Calculated properties

We ran r2SCAN+rVV10 on orthorhombic As4S3(011) surface [Pnma] and found that its VBM depth below vacuum is 5.88 eV. We ran r2SCAN meta-GGA on Co5Si [Pmmn] and found that its net spin moment is 1.37 μB per atom. When hexagonal Sr2Th3Ge3C(10-11) surface [P63/mcm] is calculated with r2SCAN meta-GGA, the surface energy γ is 0.98 J m-2. We ran r2SCAN+rVV10 on MgGe8Te2 [P-3m1] and found that its modulus of elasticity in shear is 33 GPa and its Young's modulus is 84 GPa. We ran r2SCAN meta-GGA on hexagonal Ni6BP2(11-21) surface [P-62m] (slab: large) and found that its E_ads of H2O (r2SCAN) is -0.60 eV. We ran r2SCAN+rVV10 on NbHgZn6 [Fm-3m] and found that its volume per atom is 15.6 Å^3/atom. When monoclinic ScTa24As16S16 [Pm] is calculated with r2SCAN meta-GGA, the volume per atom is 18.4 Å^3/atom. When Zn2SiO4 phase II(110) surface is calculated with r2SCAN meta-GGA, the surface energy γ is 1.11 J m-2.